Simulation summary

Calculations on the (11-20) facet of iron cobalt silicide FeCoSi4 (R-3m, No. 166) (5.7 Å film) with GGA-PBEsol (remark: doubtful) yield a surface energy of 1.85 J/m2.